## Sr24Ca7PdO32 (R3m)
PBE0 results
remark: the magnetic order is undecided
net spin moment: 0.03 μB per atom

## monoclinic Ag₂Br₆Te (P2₁/c, no. 14)
r²SCAN+rVV10 results
net spin moment: 0.00 μB per atom